When Li2Mn3CrO8 (space group No. 12) is calculated with r²SCAN+U, the magnetic moment is 0.50 μB per atom.
We ran r²SCAN+rVV10 on Sr2Pt4InBi3 (space group No. 115) and found that its unscreened plasma energy of free electrons is 4.13 eV, its least unscreened plasma energy over polarisations is 2.62 eV, its lowest plasmon is 11.55 eV, its plasmonic quality −ε1/ε2 at 633 nm is 0.30, its sunlight absorbed by an opaque piece is 43 % and its daylight through a 10 nm film is 35 %.
When SrB2S4 (space group P21/c) is calculated with r2SCAN meta-GGA, the hole mass (at 5° from c) is 0.65 m_e, the hole mass (at 5° from the normal to the bc plane) is 5.6 m_e and the hole mass (along b) is 9.7 m_e.
When Pr4SmN5 (space group No. 79) is calculated with r²SCAN shifted to the HSE06 gap, the refractive index at long wavelengths is 3.39, the electronic permittivity is 11.5, the refractive index at 589 nm is 2.99, the birefringence at long wavelengths is 0.509, the birefringence at 589 nm is 0.295 and the onset of direct absorption at 1 per μm is 0.70 eV.